Computed values

Crystal	Case	Method	Shortest Ti–N bond length [Å]	Longest Ti-N bond distance [Å]	Titanium–sulfur bond distance to the adsorbate [Å]
bare TiN(100)	surface Ti atom (bonded to 5 N, and to S of the adsorbate; 0.1 Å below the adsorbate-free surface's top heavy atom) beside intact adsorbed EtSH, coverage 0.86 per nm²	r2SCAN+rVV10	2.07	2.13	2.68